We ran ωB97M-V with measured sublimation enthalpies on the reaction MoCl4(g) + 2 HCOOH(g) → Mo(s) + 2 CO2(g) + 4 HCl(g) (remark: this method missed its lab check) and found that its 298 K reaction enthalpy is -0.74 eV.
We ran CCSD(T) with measured sublimation enthalpies on the reaction Ru(C6H6)(tmm)(g) + 8 H2O(g) → Ru(s) + C6H6(g) + 4 CO2(g) + 11 H2(g) (tmm: trimethylenemethane) and found that its 298 K reaction enthalpy is 1.93 eV.
We ran ωB97M(2) with measured sublimation enthalpies on the reaction 1/2 [RhCl(CO)2]2(g) + 1/6 (CH3)2NNH2(g) → Rh(s) + 1/3 HCN(g) + 2 CO(g) + HCl(g) (remark: the same calculation in ωB97M-V missed its lab check) and found that its 298 K reaction enthalpy is 1.43 eV.
We ran ωB97M(2) with measured sublimation enthalpies on the reaction Ir(CH2CHCHCH2)Cp(g) + 1/2 H2(g) → Ir(s) + CpH(g) + CH2CHCHCH2(g) (remark: the same calculation in ωB97M-V missed its lab check) and found that its 298 K reaction enthalpy is 0.57 eV.